C15 YIr2 (space group Fd-3m) by revPBE => lattice parameter a 7.610 angstrom; vs experiment: a = 7.524 Å (C15 Cu2Mg type)